Simulation summary

We ran r²SCAN+rVV10 on Mn(O₂)F₄ (#2) and found that its manganese 3d density of states at the Fermi energy per eV per manganese atom is 0.96, its oxygen 2p density of states at the Fermi energy per eV per oxygen atom is 0.38 and its fluorine 2p density of states at the Fermi energy per eV per fluorine atom is 0.11.
We ran r²SCAN+rVV10 on La₃CI₅ (#2) and found that its hull distance is 2 meV atom⁻¹, its cohesive energy is 4.60 eV/atom, its crystal density is 5.22 g/cm³ and its ΔHf (incl. SOC) is -1.518 eV/atom.
When Tl₂Te₂O₅ (#14) is calculated with r²SCAN+rVV10, the stiffness matrix element C44 is 26.6 GPa, the stiffness matrix element C55 is 14.5 GPa, the stiffness matrix element C66 is 12.0 GPa, the stiffness matrix element C15 is -3.9 GPa, the stiffness matrix element C25 is 5.3 GPa and the stiffness matrix element C35 is -8.2 GPa.
We ran r²SCAN + SOC on TlSn2(PO4)3 (R-3c) and found that its valence-band spin splitting is 0.00 meV, its valence-band spin-splitting coefficient α is 0.00 eV Å, its conduction band spin-splitting energy is 0.00 meV and its spin-splitting coefficient α for conduction electrons is 0.00 eV Å.